According to PET-OMat-S+D3(BJ) (machine-learned potential), W3MoSe4Te4 in Cm has a VRH shear modulus G of 32.38 GPa and a Young's modulus (Voigt–Reuss–Hill average) of 80.31 GPa.